We ran optB86b-vdW on r²SCAN geometries on a Mg atom occupying a Ti lattice site in TiSi (#62) (element-rich limits at μi = μi(pure element) or where a vacancy formation energy reaches zero, other compounds neglected) (remark: not checked against measurements) and found that its solution energy (Ti-rich, Mg from bulk Mg) is 2.31 eV and its solution energy (Si-rich, Mg from bulk Mg) is 0.77 eV.
We ran PBEsol on phosphorus at the coincidence-lattice interface between Mo(110) and the N-terminated (000-1) face of wurtzite-structure AlN (interfacial solute density of one atom per 0.84 nm², 6:5 surface cells in coincidence at 19.5°, AlN side strained by 1.4% and -0.6%) (remark: the same calculation in r2SCAN missed its lab check; an idealized interface, with no sites tried inside the AlN; includes a transfer of charge that parted faces wouldn't have) and found that its Rice-Wang change in the work of separation per solute atom (negative if embrittling) (solute on the AlN fracture surface) is -2.46 eV.
We ran rev-vdW-DF2//r²SCAN+rVV10 on a neutral Se atom on As's site in adsorbate-free c(4×4)β GaAs(001) (in-plane supercell area 1.28 nm²) (remark: r2SCAN+rVV10 missed its lab check; may include the trapping of the dopant's carrier) and found that its segregation energy from the eighth atomic layer to the top atomic layer (negative if favourable) is -0.01 eV, its segregation energy from the eighth atomic layer to the fourth atomic layer (negative if favourable) is -0.46 eV and its segregation energy from the eighth atomic layer to the sixth atomic layer (negative if favourable) is -0.13 eV.
We ran DD-PBE0 on HSE06 geometries on La on Zr's site next to Ta on Zr's site in monoclinic ZrO2 (P21/c) (charge +1, spin 1/2, about C1 symmetry, nucleus: Zr with 7 O at 2.03 to 2.27 Å, 2.27 Å from the atom with the most spin) (remark: a lower, rearranged state exists) and found that its net spin on the atom (in its Voronoi cell) is -0.005 electrons.
We ran r²SCAN on HSE06 geometries on antisite Ga on the As sublattice complexed with a N atom occupying an As lattice site in GaAs (charge +1, spin 1/2, about C1 symmetry, nucleus: Ga with 1 N at 2.03 Å, 1 Ga at 2.46 Å and 2 As at 2.54 to 2.58 Å, 2.46 Å from the atom with the most spin) and found that its net spin on the atom (in its Voronoi cell) is 0.039 electrons.
We ran rev-vdW-DF2 with spin-orbit coupling on a bilayer of MoSiGeN4 (N-Ge-N-Mo-N-Si-N from the bottom) on MoSi2N4 in AbBcBbA CaAbAaC stacking (sites lettered from the bottom, anions in capitals, strained to a common lattice) (remark: not checked against measurements) and found that its valence band maximum relative to the vacuum above (at Γ) is -5.007 eV, its share of the valence band maximum on layer 1 from the bottom is 98 %, its share of the valence band maximum on layer 2 from the bottom is 2 %, its conduction band minimum relative to the vacuum above (at K) is -3.946 eV, its share of the conduction band minimum on layer 1 from the bottom is 0.00 % and its share of the conduction band minimum on layer 2 from the bottom is 100 %.
When an uncharged 180° wall between polar domains in SnS-structured monolayer GeS (at +2% strain along the armchair axis with the other axis held, started on a row with an upper metal, two walls per 10 cells) is calculated with r²SCAN+rVV10 (remark: not checked against measurements; the wall may be at a saddle, and functionals differ widely), the wall energy (negative if stripes are preferred) is 235.91 meV/Å, the wall width (from the steepest gradient between rows) is 4.2 Å and the peak polar displacement between the walls as a share of the uniform layer's is 1.09.
We ran r²SCAN+rVV10//rev-vdW-DF2 on CH2CCHCCH2* dissociation into CH2CCCCH2* + H* on ScSi(010) (Sc/Si termination, c < a < b setting) (remark: not checked against measurements) and found that its reaction energy (each species adsorbed separately) is 0.10 eV.
We ran PBE0-D3(BJ) on r²SCAN+rVV10 geometries on the reaction Si-O + CH3OH → Si-OCH3 + H-O of one molecule with one Si-O bond in OSG network (SiCOH) of composition Si22C22O33H66 with as many CH3 groups as silicon atoms (one representative site, d(Si–O) = 1.62 Å, ∠Si–O–Si = 132°, attacked Si bound to 3 O + 1 C, leaving O to 2 Si) (remark: barely checked against measurements; the glass is a bond-switching model; probably about 0.2 eV too low, to judge by coupled cluster on molecules) and found that its transition-state energy (relative to the free gas and the empty glass) is 1.61 eV and its activation barrier (from the molecule's lowest state beside the bond) is 2.10 eV.
When the reaction O-H* + SiH3(NiPr2) → O-SiH3* + HNiPr2 (first ligand exchange) on 4H-polytype SiC(0001) with an OH on every top-layer Si (in-plane supercell area 0.98 nm²) is calculated with HSE06-D3(BJ)//r²SCAN+rVV10 (remark: r2SCAN+rVV10 missed its lab check on barriers; a higher saddle may lie on the way; a lower path may exist; on the hexagonally stacked one of this polytype's two terraces; the by-product is still bonded), the reverse barrier (from the adsorbed products) is 0.50 eV.
When O diffusion along the coincidence interface of Ir(111) with bcc Ta(110) (coincidence lattice with 6:5 surface cells, θ = 19.5°, ε(Ta) = 0.8%, -1.3%) is calculated with RPBE (remark: the same calculation in r2SCAN missed its lab check; an idealized interface; metastable, as the host can rebuild around the defect; the defect probably lies lower away from the interface), the segregation energy from its most stable site in bulk Ir (negative if bound) is -2.74 eV.
When a shorted capacitor of polar (Pca21) ZrO2 (001) between W(110) electrodes (8 cation planes thick, bcc W strained to fit the film, abrupt single-domain model, polarization counted from cubic fluorite, with 1/2 O removed and 1/2 N added for each outermost cation at its top interface, at the top electrode) is calculated with RPBE on r²SCAN+rVV10 geometries (remark: the same calculation in r2SCAN+rVV10 missed its lab check; includes any change in the interface's bonding), the change in the electron barrier on polarization switching (pointing away from the electrode minus toward it) is 0.09 eV.